Simulation summary

N on O's site next to a vacancy of O in β-Ga2O3 (C2/m) (on the O site with 3 Ga neighbours at a mean 1.91 Å and the O site with 4 Ga neighbours at a mean 2.01 Å, net spin 0 μB at charge +1 and 1 μB at charge 0, in a metastable form at charge +1) was studied in HSE (remark: one charge is never the lowest (negative U); such energies were too low in their lab check), where its vertical electron photoionization energy of the defect in charge state 0 equals 2.56 eV.
Within rev-vdW-DF2, the band of the torsion of OH bonded to Si (one mode per cell) at the reacting site before the step O-HfCl3* + iPrOH → O-HfCl2(OiPr)* + HCl (earlier: HfCl4 binds at O-H and loses Cl as HCl) on hydroxylated (101) face of α-cristobalite SiO2 with 4.9 OH nm⁻² present as single silanols (computational cell 1.6 nm² in area) (remark: such values missed their lab check in r2SCAN+rVV10) is found to have a harmonic normal-mode frequency of 501 cm^-1.
Within GGA-PBEsol, interstitial hydrogen at the prism-plane ⟨a⟩-type edge dislocation in zirconium (#194) (b = 1/3⟨11-20⟩, ξ ∥ [0001], gliding on (1-100), periodic images of the defect 10.2 Å apart along the line) (remark: the same calculation in r2SCAN missed its lab check in other metals) is found to have a segregation energy to the dislocation, sign chosen so that positive means attraction of 0.22 eV.
Within transition-state theory on r²SCAN+rVV10 with PBEsol's prefactor, an isolated Al atom adsorbed at the B-type ledge of Pt(111) (triangular microfacet geometry) (remark: this method missed its lab check on barriers; the slab's magnetism may be an artefact) is found to have an intralayer hop rate per path on the terrace, 25 °C of 7.4e+07 s⁻¹, an intralayer hop rate per path on the terrace, 100 °C of 6.8e+08 s⁻¹, an intralayer hop rate per path on the terrace, 250 °C of 8.4e+09 s⁻¹ and an intralayer hop rate per path on the terrace, 400 °C of 3.4e+10 s⁻¹.